Computed values

Q: What does DFT (r2SCAN) give for intermetallic RhCdAuZn3 in I4/mmm?
A: The formation energy per atom is -0.2 eV per atom.

Q: What does PET-OMat-S (machine-learned potential) give for GaB2N2P in I-4m2?
A: The GH is 151.6 GPa, the Young's modulus (Voigt–Reuss–Hill average) is 360.0 GPa, the elastic modulus C11 is 404.0 GPa, the elastic modulus C12 is 36.41 GPa, the elastic modulus C13 is 116.0 GPa and the elastic modulus C33 is 390.2 GPa.

Q: What does RPA@r2SCAN give for intermetallic SrSn5 in P6/mmm (remark: doubtful: it includes the strain energy of another functional's geometry)?
A: The formation energy per atom is -0.2 eV per atom.

Q: What does DFT-PBEsol give for beta-Si3N4 in P63/m (+1% (0001) biaxial strain)?
A: The calculated VBM–CBM gap is 4.3 eV.
Experimentally, unstrained Si3N4 (amorphous) has a band gap of 5.0 eV (stoichiometric).